Simulation summary

We ran TASK on C_O point defect close to the interface of amorphous HfO<sub>2</sub> on amorphous InGaZnO<sub>4</sub> (3.7 Å into the amorphous InGaZnO4 from interface 2) (remark: one site in one model; shallow levels aren't counted; includes a wider rearrangement of the stack) and found that its stable charge with the Fermi level at the VBM of amorphous InGaZnO4 is 6 e and its stable charge with the Fermi level at the CBM of amorphous InGaZnO4 is 4 e.
We ran DFT-r2SCAN on Zn on Si's site near the interface of amorphous SiO2 on amorphous InGaZnO4 (0.8 Å into the amorphous SiO2 from interface 2, at a site bonded to 4 O) (remark: one site in one model; shallow levels aren't counted; includes a wider rearrangement of the stack) and found that its stable charge with the Fermi level at the VBM of amorphous InGaZnO4 is 0.00 e and its stable charge with the Fermi level at the CBM of amorphous InGaZnO4 is -2 e.
When Mg_Ga point defect close to the interface of amorphous Al<sub>2</sub>O<sub>3</sub> on amorphous InGaZnO<sub>4</sub> (0.2 Å into the amorphous InGaZnO4 from interface 2, at a site bonded to 5 O) is calculated with HISS (remark: one site in one model; shallow levels aren't counted), the stable charge with the Fermi level at the VBM of amorphous InGaZnO4 is 1 e and the stable charge with the Fermi level at the CBM of amorphous InGaZnO4 is -1 e.